According to HSE06, La5O2NS4 (space group C2/m) has an ε_inf of 5.54, a refr. index of 2.35, a double refraction of 0.090, a reflectance in the transparent region below the gap of 0.163 and an electronic polarizability volume of 38.3 Å³ per formula unit.